r2SCAN+rVV10 run on (101) surface of α-cristobalite SiO2 with 4.9 Q³ silanols/nm², band of the O-H stretch of weakly hydrogen-bonded OH bonded to Ru and Si (one mode per cell) at the reacting site after the step O-H* + Ru(EtCp)(dmpd) → O-Ru(dmpd)* + EtCpH (dmpd = 2,4-dimethylpentadienyl), lateral cell size 1.6 nm² (remark: the product may have lower forms) finished: d_avg of the bonds involved in the stretching mode = 0.972 Å, Cartesian IFC between the bonded atoms in the bond direction = 45.7 eV/Å², H-bond length d(H···O) = 2.28 Å
rev-vdW-DF2 run on bare (111)-oriented Ir, band of the antisymmetric C-H stretch of CH2 bonded to C and Ir (one mode per cell) at the reacting site before the step Et* + H* → C2H6 (earlier: C2H6 dissociates at a bond to H), lateral cell size 1.0 nm² finished: d_avg of the bonds involved in the stretching mode = 1.102 Å
r2SCAN+rVV10 run on clean Si(001)-2×1, band of the antisymmetric Ge-H stretch of GeH3 bonded to Si (one mode per cell) at the reacting site after the step GeH4(g) → GeH3* + H* (at the two atoms of one dimer (bare Si and bare Sn)), 2.4 nm² cell (remark: the product may have lower forms) finished: d_avg of the bonds involved in the stretching mode = 1.528 Å, Cartesian IFC between the bonded atoms in the bond direction = 15.8 eV/Å²
GGA-PBEsol run on a-InGaZnO4 surface at a coverage of 6.9 OH/nm², band of the O-H stretch of weakly hydrogen-bonded OH bonded to Ga and In (one mode per cell) at the reacting site after the step O-H* + SiH3(NiPr2) → O-SiH3* + HNiPr2, lateral cell size 1.2 nm² (remark: one small patch, and a learned potential made the glass; the product may have lower forms) finished: d_avg of the bonds involved in the stretching mode = 0.982 Å